Computed values

With DFT-HSE06, we obtain for a Zn atom (bonded to 4 O at 1.86 to 2.05 Å; 6.5 Å into the amorphous InGaZnO4 from the interface) in a stack of amorphous SiO2 on an amorphous InGaZnO4 substrate (structural model 2) (remark: one small model of the interface) an intrinsic-atomic-orbital (IAO) charge of Zn (ground state) of 1.53 e.
Calculations on a Zn atom (bonded to 5 O at 1.96 to 2.25 Å; 2.4 Å into the amorphous InGaZn4O7 from the interface) in a stack of a-Al2O3/a-InGaZn4O7 stack with DFT-HSE06 (remark: one small model of the interface) yield an intrinsic-atomic-orbital (IAO) charge of Zn (ground state) of 1.49 e.